First-principles data

Q: What does PET-MAD-S 1.6+D3(BJ) (machine-learned potential) give for Cd2Mg3ZnS2Se4 [P1]?
A: The incompressibility is 56 GPa.

Q: What does PBEsol give for W3Zn2CdIn6 [Fmmm, no. 69] (at the lattice parameters of W3Zn2CdAl6)?
A: The minimum optical phonon frequency ω_min at the Γ point (imaginary modes negative) is 66.17 cm⁻¹.

Q: What does DD-r2SCANH give for LiGaSeS [I2_12_12_1, no. 24]?
A: The computed Eg is 4.36 eV.

Q: What does r2SCAN give for Sc4PSe3 [Pm-3m, no. 221] (+2% equibiaxial strain in (111), other strain components zero)?
A: The average distance from each atom to its closest neighbor is 2.746 Å, the minimum first-shell coordination distance d_min of Se is 2.746 Å and the d_max from Se to its first coordination shell is 2.746 Å.